Crystal  Symmetry  Case  Theory  Remark  Result
L12 Au₃Cu  -  scandium at the gold position (Sc_Au), 1 in 24  DFT-r2SCAN  -  DOS near E_F (about ±0.4 eV) 0.316 states/eV per atom
Pt-Pd-Au compound PtPd₉Au₂  #123  neutral gold monovacancy (V_Au), 24-atom cell, from the pure elements  r²SCAN+SOC  doubtful: it includes the strain energy of another functional's geometry  formation enthalpy 1.67 eV
LaNiGe₃ (lanthanum nickel germanide)  #107  (100) face, 4.4 Å film  DFT-r2SCAN  -  average distance from each atom to its closest neighbor 2.532 Å; extent of the slab's atomic coordinates along the surface normal 2.661 Å; separation of the closest pair of atoms 2.335 Å
Cd8STe7  Amm2  neutral Te vacancy (site 1 of 4), 32-atom cell, from the pure elements  WC  doubtful: it includes the strain energy of another functional's geometry  formation enthalpy 2.52 eV
Hf-In compound Hf₅In₂  -  slab model of the (100) surface, about 13 Å thick ({211} on the underlying cubic axes)  DFT-HSE06  -  vacuum work function 3.68 eV
Ta5C2N3  Cm  Zr substituting for Ta (site 5 of 5), 1 in 15  vdW-DF-cx  -  DOS near E_F (about ±0.4 eV) 0.475 states/eV per atom
CsKTl₂Se₄ (cesium potassium thallium selenide)  #97  -  DFT-PBEsol  doubtful  direction-averaged optical dielectric constant 7.136; long-wavelength index of refraction (isotropic average) 2.671
W-Ru compound WRu₂  #141  -  DFT-PBEsol  -  calculated bandgap energy 0.00 eV
La-Ni-Al compound LaNi₂Al₃  #191  strontium at the lanthanum position (Sr_La), 1 in 9  DFT-HSE06  -  energy of substitution 1.46 eV
ZrNb2MoS8  Imm2  neutral H interstitial, 24-atom cell  optB88-vdW  doubtful: a missing or small moment may come from starting with too little spin, or none  M_tot per cell 0.024 μB; maximum site-projected spin moment 0.006 μB
SnGeIn₄Se₈  #160  neutral selenium monovacancy (V_Se) (next to 3 In and 1 Sn), 28-atom cell  DFT-r2SCAN  -  mean outward NN displacement Δr around the defect -0.129 Å; maximum host-atom displacement Δr_max 1.186 Å
MgCd₂Sn₃O₆ (magnesium cadmium tin oxide)  #1  gallium at the cadmium position (Ga_Cd) (site 1 of 2), 1 in 4  HSE06+D3(BJ)  -  calculated widest gap in the density of states around E_F 2.256 eV; calculated E_gap (HOMO-LUMO) 0.000 eV
IrGe₄ (iridium germanide)  #152  rhenium at the germanium position (Re_Ge) (site 2 of 3), 1 in 24  PET-OMat-S (machine-learned potential)  -  energy of substitution 1.97 eV
TaWGe₂Si₂  #123  (110) face, 4.6 Å film  DFT-HSE06  -  calculated bandgap energy 0.00 eV
Au₂Ga₂Sb (gold gallium antimonide)  #194  neutral gold on the antimony site (Au_Sb), 30-atom cell  DFT-r2SCAN  -  mean outward NN displacement Δr around the defect -0.005 Å; maximum host-atom displacement Δr_max 0.082 Å
IrCo3Ag3Cu  P-4m2  neutral Ag-on-Ir antisite, 32-atom cell  DFT-PBEsol  -  mean outward NN displacement Δr around the defect 0.037 Å; maximum host-atom displacement Δr_max 0.118 Å